Relaxed structures from a DFT study of XeF2 adsorbed on fluorinated bixbyite In2O3(111), with 3.4 bridging F per nm²

They can include metastable forms and reference structures, such as a clean host or a free molecule. Learned potentials proposed many of the starting structures, and made any amorphous part.

A slab (F14In48O66Xe), relaxed in r2SCAN+rVV10 with the first 43 atoms held:
129
Lattice="14.3236 0 0 -7.1618 12.4046 0 0 0 30" pbc="T T F"
F 4.151 0.143 5.001
F 12.12 3.526 5
F 5.206 8.733 5
F -0.077 6.39 5.285
F 1.662 9.144 5.285
F -1.592 9.274 5.285
O 3.451 6.006 5.653
O -3.689 6.41 5.653
O 0.231 12.391 5.653
O 8.844 3.03 5.839
O 5.36 3.228 5.839
O 7.274 6.145 5.839
O 10.521 0.148 5.889
O 2.026 3.216 5.889
O 8.93 9.039 5.889
In -1.907 5.341 6.19
In 3.485 8.084 6.189
In -1.586 11.382 6.19
In 3.672 1.929 6.34
In 7.034 1.99 6.258
In 10.812 2.217 6.339
In 9.079 5.097 6.258
In 5.365 5.315 6.258
In 6.994 8.256 6.339
In -0.003 8.269 6.433
In 1.715 5.209 6.535
In -3.512 8.311 6.535
In 1.789 11.287 6.535
In 0.351 2.24 6.654
In -5.401 10.977 6.654
In 5.042 11.591 6.654
O 1.878 0.639 6.799
O 12.827 1.309 6.797
O 6.772 10.455 6.797
O -0.246 4.362 7.107
O 3.502 10.012 7.106
O -3.265 10.432 7.107
O 5.278 0.785 7.202
O 11.001 4.179 7.202
O 5.2 7.438 7.201
O -1.668 7.31 7.318
O 1.661 7.307 7.317
O -0.001 10.191 7.318
O 7.31 2.253 8.326
O 5.443 4.948 8.329
O 8.712 5.21 8.325
O 10.555 1.844 8.534
O 3.478 2.34 8.536
O 7.442 8.219 8.536
O 1.935 4.871 8.706
O -3.912 8.293 8.709
O 1.969 11.644 8.708
O 0.293 2.02 8.835
O -5.556 11.133 8.838
O 5.261 11.65 8.835
In 2.059 0.864 9.153
In 5.415 1.296 9.203
In 12.539 1.352 9.155
In 10.493 4.05 9.206
In 5.56 7.066 9.208
In 6.882 10.184 9.154
In 0 4.137 9.312
In -3.57 10.33 9.325
In 3.573 10.338 9.31
In 7.157 4.138 9.367
In 8.758 1.208 9.456
In 3.821 4.217 9.465
In 1.779 6.918 9.468
In 8.897 6.983 9.46
In -2.066 7.4 9.476
In 0.268 10.489 9.473
O -0.295 6.244 9.781
O 1.898 9.021 9.782
O -1.602 9.54 9.806
O -1.928 3.394 9.932
O 5.179 9.041 9.933
O -3.259 12.375 9.931
O 6.878 0.061 10.11
O 10.826 5.928 10.117
O 3.756 6.425 10.129
O 5.596 3.046 10.381
O 8.883 3.327 10.378
O 6.99 6.034 10.38
O 1.666 0.965 11.299
O 12.652 0.96 11.3
O 7.163 10.481 11.299
O 9.13 0.851 11.46
O 0.253 3.931 11.519
O 3.328 4.078 11.466
O 9.017 7.485 11.461
O -3.872 10.22 11.541
O 3.626 10.665 11.52
O 1.478 6.972 11.828
O -1.9 7.603 11.766
O 0.391 10.238 11.797
In -0.367 6.037 11.968
In 2.103 9.084 11.96
In -1.746 9.668 12.03
In -1.708 3.059 12.1
In 5.358 9.399 12.099
In -3.653 12.354 12.093
In -0.001 0 12.165
In 7.326 0.035 12.279
In 3.494 6.05 12.322
In 10.641 6.347 12.311
In 10.839 0.184 12.443
In 1.895 2.923 12.443
In 8.742 9.302 12.442
In 8.963 2.965 12.458
In 5.236 3.173 12.459
In 7.276 6.289 12.457
O -2.029 5.05 12.753
O 3.781 8.132 12.754
O -1.764 11.652 12.759
O 7.055 2.127 12.875
O 8.958 5.058 12.874
O 5.458 5.244 12.877
O 3.668 1.844 13.014
O 10.889 2.255 13.013
O 6.916 8.31 13.011
F 0.06 1.883 13.331
F -5.571 11.411 13.337
F 5.493 11.518 13.332
F 2.184 4.75 13.647
F -4.152 8.138 13.645
F 1.929 11.924 13.658
F -1.088 9.088 14.15
Xe -0.544 10.478 15.605
F -0.017 11.722 17.023

A slab (F14In48O66Xe), relaxed in r2SCAN+rVV10 with the first 43 atoms held:
129
Lattice="14.3236 0 0 -7.1618 12.4046 0 0 0 30" pbc="T T F"
F 4.151 0.143 5.001
F 12.12 3.526 5
F 5.206 8.733 5
F -0.077 6.39 5.285
F 1.662 9.144 5.285
F -1.592 9.274 5.285
O 3.451 6.006 5.653
O -3.689 6.41 5.653
O 0.231 12.391 5.653
O 8.844 3.03 5.839
O 5.36 3.228 5.839
O 7.274 6.145 5.839
O 10.521 0.148 5.889
O 2.026 3.216 5.889
O 8.93 9.039 5.889
In -1.907 5.341 6.19
In 3.485 8.084 6.189
In -1.586 11.382 6.19
In 3.672 1.929 6.34
In 7.034 1.99 6.258
In 10.812 2.217 6.339
In 9.079 5.097 6.258
In 5.365 5.315 6.258
In 6.994 8.256 6.339
In -0.003 8.269 6.433
In 1.715 5.209 6.535
In -3.512 8.311 6.535
In 1.789 11.287 6.535
In 0.351 2.24 6.654
In -5.401 10.977 6.654
In 5.042 11.591 6.654
O 1.878 0.639 6.799
O 12.827 1.309 6.797
O 6.772 10.455 6.797
O -0.246 4.362 7.107
O 3.502 10.012 7.106
O -3.265 10.432 7.107
O 5.278 0.785 7.202
O 11.001 4.179 7.202
O 5.2 7.438 7.201
O -1.668 7.31 7.318
O 1.661 7.307 7.317
O -0.001 10.191 7.318
O 7.311 2.242 8.33
O 5.452 4.941 8.325
O 8.714 5.207 8.327
O 10.553 1.844 8.535
O 3.48 2.338 8.537
O 7.446 8.219 8.535
O 1.933 4.872 8.708
O -3.911 8.289 8.708
O 1.97 11.646 8.706
O 0.294 2.027 8.837
O -5.562 11.136 8.834
O 5.261 11.65 8.834
In 12.541 1.352 9.148
In 2.058 0.866 9.151
In 5.419 1.284 9.209
In 10.49 4.049 9.205
In 5.569 7.064 9.204
In 6.88 10.184 9.155
In -0.002 4.149 9.322
In -3.58 10.329 9.312
In 3.574 10.337 9.311
In 7.158 4.131 9.367
In 8.757 1.202 9.465
In 3.825 4.216 9.46
In 1.781 6.918 9.475
In 8.897 6.98 9.461
In -2.063 7.392 9.475
In 0.274 10.486 9.47
O -0.304 6.248 9.801
O 1.897 9.029 9.78
O -1.605 9.535 9.789
O -1.929 3.395 9.92
O 5.181 9.04 9.931
O -3.263 12.37 9.931
O 6.876 0.043 10.129
O 10.829 5.93 10.12
O 3.774 6.415 10.113
O 5.595 3.04 10.38
O 8.885 3.325 10.382
O 6.994 6.029 10.379
O 1.657 0.961 11.296
O 12.651 0.962 11.297
O 7.16 10.48 11.301
O 9.123 0.844 11.466
O 0.242 3.939 11.538
O 3.323 4.077 11.463
O 9.016 7.479 11.463
O -3.891 10.213 11.519
O 3.627 10.659 11.519
O 1.523 6.957 11.765
O -1.891 7.624 11.812
O 0.38 10.2 11.828
In -0.352 6.058 12.02
In 2.112 9.07 11.967
In -1.763 9.683 11.974
In -1.726 3.06 12.075
In 5.361 9.397 12.098
In -3.661 12.342 12.097
In 14.317 0 12.169
In 7.332 0.003 12.322
In 3.506 6.049 12.302
In 10.631 6.339 12.31
In 10.837 0.179 12.447
In 1.894 2.909 12.423
In 8.738 9.296 12.444
In 8.955 2.952 12.461
In 5.237 3.16 12.458
In 7.272 6.281 12.458
O -2.059 5.037 12.742
O 3.796 8.124 12.756
O -1.775 11.617 12.751
O 7.05 2.109 12.877
O 8.948 5.048 12.88
O 5.457 5.232 12.875
O 3.667 1.834 13
O 10.887 2.251 13.017
O 6.917 8.304 13.011
F 0.065 1.883 13.347
F -5.564 11.41 13.329
F 5.496 11.52 13.332
F -4.152 8.13 13.646
F 1.95 11.92 13.647
F 2.183 4.701 13.673
F -0.04 6.528 14.223
Xe -0.33 5.011 15.621
F -0.598 3.626 16.983
